O-vacancy defect in an a-In-Zn-O film composition of In:Zn = 1:3 (atomic), structure 1, 153 atoms per cell; DD-PBE0 + transition-state theory with r2SCAN prefactors (remark: a learned potential made the glass; not checked against measurements; corrected for the glass's own relaxation); E_a(D) of the defect (q = +2, 100–400 °C): 1.46 eV; log₁₀(D₀ / cm² s⁻¹) for charge state +2, 100–400 °C: -1.3
H_i defect in amorphous Sn-Zn oxide, cation ratio Sn:Zn = 1:1, structure 4, 155 atoms per cell; r2SCAN + transition-state theory (remark: a learned potential made the glass; the activation energy is too high, to judge by measurements on In-Ga-Zn oxides); E_a(D) of the defect (q = +1, 100–400 °C): 1.08 eV; log₁₀(D₀ / cm² s⁻¹) for charge state +1, 100–400 °C: -2.2
amorphous SnO2 containing an H_i defect, structure 3, 156 atoms per cell; DD-PBE0 + transition-state theory with r2SCAN prefactors (remark: a learned potential made the glass; the activation energy is too high, to judge by measurements on In-Ga-Zn oxides); E_a(D) of the defect (q = +1, 100–400 °C): 1.11 eV; log₁₀(D₀ / cm² s⁻¹) for charge state +1, 100–400 °C: -2.5
interstitial H in amorphous In-Al-Zn oxide (In:Al:Zn = 3:1:2), mean over samples; HSE06 (relaxed in HSE06) + transition-state theory with r2SCAN prefactors (remark: a learned potential made the glass; the activation energy is too high, to judge by measurements on In-Ga-Zn oxides); E_a(D) of the defect (q = +1, 100–400 °C): 1.27 eV